Computed values

formula & space group & system & theory & electron affinity [eV] \\
\hline
SnGeSi (100) surface & Imm2, no. 44 & H-terminated 4.1 Å slab & DFT-PBEsol & 3.56 \\